Computed values

A (11-20)-oriented surface of Cd3ZnSe4 (P3m1) (6.3 Å film) was studied in HSE06@PBE, where its computed smallest direct gap equals 2.696 eV.
A (110)-oriented surface of zinc-blende InN (3.6 Å film) was studied in DFT-HSE06, where its ionization energy equals 6.0 eV.
BaCl2 (P-62m) was studied in DFT-PBEsol, where its lattice constant a equals 7.997 Å, its lattice constant c equals 4.591 Å, its density equals 4.080 g/cm³, its mean distance to the nearest neighbour equals 3.115 Å and its mean distance from Ba to its 9 nearest neighbours equals 3.201 Å. Experimentally, it has a = 8.113, c = 4.675 Å (hexagonal). Experimentally, BaCl2 (Pnma) has a density of 3.9 g/cm³ (given as relative density).
Within MACE-MPA-0 (machine-learned potential), a neutral Au vacancy in B2 AuZn (Pm-3m) (32-atom cell, Au-rich) is found to have a formation energy of 0.4 eV.